{"compound": "rhombohedral ordered In0.5Al0.5P", "space_group": "R3m, rhombohedral", "system": "+3% (11-20) biaxial strain", "method": "PET-OMat-S+D3(BJ) (machine-learned potential)", "strain-induced change in total energy [meV/atom]": 19.17, "average in-plane stress (tensile positive) [GPa]": 4.348}
{"compound": "monoclinic AgMnO2 (silver manganese oxide)", "space_group": "C2/m, monoclinic", "system": "+1% (100) biaxial strain", "method": "PET-OMat-S (machine-learned potential)", "remark": "not the ground state", "strain-induced change in total energy [meV/atom]": 1.625, "average in-plane stress (tensile positive) [GPa]": 2.022}
{"compound": "CuZn2GaTe4", "space_group": "I-42m", "system": "+1.6% biaxial strain in the (100) plane, other dimensions held", "method": "optB88-vdW", "strain-induced change in total energy [meV/atom]": 5.126, "average in-plane stress (tensile positive) [GPa]": 1.685}
{"compound": "orthorhombic tridymite (silicon(IV) oxide)", "space_group": "C2221, orthorhombic", "system": "+1% equibiaxial strain in (001), other strain components zero", "method": "non-SCC DFTB (tight binding)", "strain-induced change in total energy [meV/atom]": 0.652, "average in-plane stress (tensile positive) [GPa]": 0.743}
{"compound": "tetragonal PdNiRh4La2B2", "space_group": "I4/mmm, tetragonal", "system": "uniaxially strained by +3% along [001], zero transverse strain", "method": "MACE-MPA-0 (machine-learned potential)", "strain-induced change in total energy [meV/atom]": 8.918, "uniaxial normal stress (compression negative) [GPa]": 5.878}
{"compound": "rock-salt SrS", "space_group": "Fm-3m", "system": "+1.6% uniaxial strain along [111], other dimensions held", "method": "mBEEF", "strain-induced change in total energy [meV/atom]": 1.571, "uniaxial normal stress (compression negative) [GPa]": 1.403}
{"compound": "antiperovskite Sr3PbO", "space_group": "Pm-3m", "system": "-1% biaxial strain in the (110) plane", "method": "AM05", "strain-induced change in total energy [meV/atom]": 1.839, "average in-plane stress (tensile positive) [GPa]": -1.130}
{"compound": "trigonal MgZn5Te6 (magnesium zinc telluride)", "space_group": "P3m1, trigonal", "system": "+0.8% (10-10) biaxial strain", "method": "PET-OMat-S (machine-learned potential)", "strain-induced change in total energy [meV/atom]": 0.832, "average in-plane stress (tensile positive) [GPa]": 0.558}
{"compound": "rhombohedral magnesium carbodiimide", "space_group": "R-3m, rhombohedral", "system": "+1% (0001) biaxial strain", "method": "PBEsol", "strain-induced change in total energy [meV/atom]": 1.000, "average in-plane stress (tensile positive) [GPa]": 1.678}
{"compound": "α-dilithium oxide", "system": "[001], [110] shear strain component = +6.75%", "method": "PET-OMat-S+D3(BJ) (machine-learned potential)", "strain-induced change in total energy [meV/atom]": 7.719, "τ [GPa]": 4.752}
{"compound": "monoclinic PbSnGe3Si3", "space_group": "Pm, monoclinic", "system": "-1.6% (001) biaxial strain", "method": "PBEsol", "strain-induced change in total energy [meV/atom]": 5.619, "average in-plane stress (tensile positive) [GPa]": -2.325}
{"compound": "tetragonal PbLi2GeS4", "space_group": "I-42m, tetragonal", "system": "uniaxial strain ∥ [001]: +2.4%", "method": "PET-OMAD-S (machine-learned potential)", "strain-induced change in total energy [meV/atom]": 0.958, "uniaxial normal stress (compression negative) [GPa]": 0.624}
{"compound": "gamma-gallium monoselenide", "system": "[11-20], [1-100] shear strain component = +4.5%", "method": "LDA", "strain-induced change in total energy [meV/atom]": 5.524, "τ [GPa]": 1.672}
{"compound": "rock-salt lead monotelluride", "space_group": "Fm-3m, cubic", "system": "uniaxial strain ∥ [111]: +2.4%", "method": "PBEsol", "strain-induced change in total energy [meV/atom]": 2.424, "uniaxial normal stress (compression negative) [GPa]": 0.987}
{"compound": "orthorhombic Mg2SO", "space_group": "Cmmm, orthorhombic", "system": "[010], [100] shear strain component = +3.6%", "method": "r2SCAN", "strain-induced change in total energy [meV/atom]": 1.085, "τ [GPa]": 0.560}
{"compound": "tetragonal MnFe2Ni intermetallic", "space_group": "I4/mmm, tetragonal", "system": "+1% (001) biaxial strain", "method": "PET-OMat-S (machine-learned potential)", "strain-induced change in total energy [meV/atom]": 1.469, "average in-plane stress (tensile positive) [GPa]": 1.988}
{"compound": "tetragonal Al3P2As", "space_group": "I-4m2, tetragonal", "system": "+2% (001) biaxial strain", "method": "LDA", "strain-induced change in total energy [meV/atom]": 6.149, "average in-plane stress (tensile positive) [GPa]": 2.329}
{"compound": "RuIn3", "space_group": "P42/mnm", "system": "+2% biaxial strain in the (110) plane", "method": "r2SCAN", "strain-induced change in total energy [meV/atom]": 9.542, "average in-plane stress (tensile positive) [GPa]": 3.300}
{"compound": "zinc-blende CdSe", "space_group": "F-43m", "system": "-2% biaxial strain in the (110) plane", "method": "r2SCAN-L", "strain-induced change in total energy [meV/atom]": 5.498, "average in-plane stress (tensile positive) [GPa]": -1.327}
{"compound": "Zn3S2Se", "space_group": "P3m1", "system": "+3% biaxial strain in the (0001) plane, other dimensions held", "method": "PET-OMAD-S+D3(BJ) (machine-learned potential)", "strain-induced change in total energy [meV/atom]": 18.85, "average in-plane stress (tensile positive) [GPa]": 4.807}
{"compound": "trigonal HfPt3S8 (hafnium platinum sulfide)", "space_group": "P-3m1, trigonal", "system": "+1.5% (0001) biaxial strain", "method": "MACE-MPA-0+D3(BJ) (machine-learned potential)", "strain-induced change in total energy [meV/atom]": 5.285, "average in-plane stress (tensile positive) [GPa]": 2.945}
{"compound": "fluorite calcium difluoride", "system": "uniaxial strain ∥ [111]: -0.75%", "method": "r2SCAN", "strain-induced change in total energy [meV/atom]": 0.311, "uniaxial normal stress (compression negative) [GPa]": -0.740}
{"compound": "monoclinic Tl3TeBr", "space_group": "C2/m, monoclinic", "system": "+3% (100) biaxial strain", "method": "PBEsol", "strain-induced change in total energy [meV/atom]": 2.676, "average in-plane stress (tensile positive) [GPa]": 0.325}
{"compound": "orthorhombic Li2MgBr4 (lithium magnesium bromide)", "space_group": "Cmmm, orthorhombic", "system": "[100], [001] shear strain component = +2.25%", "method": "vdW-DF3-opt1", "strain-induced change in total energy [meV/atom]": 0.461, "τ [GPa]": 0.289}